[r2SCAN] Mg₃Pd₂PtZn₃ in No. 189: E_f = -0.50 eV/atom